DFT results

SiC6P2H18Cl4 (P21/c), (10-1) surface | r²SCAN+rVV10 | surface energy: 0.13 J/m^2